Simulation summary

Formula	Symmetry	Case	Method	Remark	Result	experiment
chalcopyrite zinc tin diphosphide	I-42d	Se-for-Sn substitution, 1 in 10	B3PW91	-	computed largest gap near E$_{F}$ 1.736 eV; computed HOMO-LUMO energy gap ΔE$_{HL}$ 1.736 eV	undoped ZnSnP2 (chalcopyrite, I-42d): band gap 1.66 eV (at Γ)
thortveitite-type YPS	-	-	hybrid DFT (HSE06)	-	computed largest gap near E$_{F}$ 6.595 eV; computed HOMO-LUMO energy gap ΔE$_{HL}$ 6.595 eV	-
Sn$_{4}$TiSe$_{10}$	P-3m1	-	HISS	-	computed largest gap near E$_{F}$ 1.115 eV; computed HOMO-LUMO energy gap ΔE$_{HL}$ 1.115 eV	-
KBPO$_{4}$F	Cc	Ga-for-B substitution, 1 in 6	DD-r2SCANH	-	computed largest gap near E$_{F}$ 10.42 eV; computed HOMO-LUMO energy gap ΔE$_{HL}$ 10.42 eV	-
δ′-strontium metasilicate	P2$_{1}$/c	-	hybrid DFT (HSE06)	-	computed largest gap near E$_{F}$ 6.487 eV; computed HOMO-LUMO energy gap ΔE$_{HL}$ 6.487 eV	-
Cu2CdSiS4	Pmn21	Fe substituting for Si, 1 in 4	hybrid DFT (HSE06)	doubtful: the run may have ended in a false, metastable or unconverged electronic or spin state	computed largest gap near E$_{F}$ 1.512 eV; computed HOMO-LUMO energy gap ΔE$_{HL}$ 0.000 eV	undoped Cu2CdSiS4 (orthorhombic, Pmn21): band gap 2.45 eV
In2Ga6P7As	R3m	-	DFT (LDA)	-	computed largest gap near E$_{F}$ 0.600 eV; computed HOMO-LUMO energy gap ΔE$_{HL}$ 0.600 eV	-
Ga$_{5}$InP$_{6}$	Pmm2	neutral P on the Ga site (site 3 of 3), 24-atom cell	r2SCAN+D3(BJ)	-	computed largest gap near E$_{F}$ 0.296 eV; computed HOMO-LUMO energy gap ΔE$_{HL}$ 0.000 eV	-
ReSTe	I-4m2	Pt-for-Re substitution, 1 in 8	hybrid DFT (HSE06)	-	computed largest gap near E$_{F}$ 0.224 eV; computed HOMO-LUMO energy gap ΔE$_{HL}$ 0.000 eV	-
Zn$_{2}$MgSe$_{3}$	I-4m2	-	HISS	-	computed largest gap near E$_{F}$ 3.194 eV; computed HOMO-LUMO energy gap ΔE$_{HL}$ 3.194 eV	-
beta-K2SO4-type dibarium silicate	-	Cr-for-Si substitution, 1 in 4	MN15	-	computed largest gap near E$_{F}$ 5.256 eV; computed HOMO-LUMO energy gap ΔE$_{HL}$ 5.256 eV; cell spin magnetic moment 2 μB; maximum spin magnetic moment on a single atom 1.898 μB	-
Bi$_{4}$Sb$_{2}$SeTe$_{8}$	P3m1	neutral vacancy on the Te sublattice (site 2 of 8), 45-atom cell	OFR2	-	computed largest gap near E$_{F}$ 0.486 eV; computed HOMO-LUMO energy gap ΔE$_{HL}$ 0.486 eV	-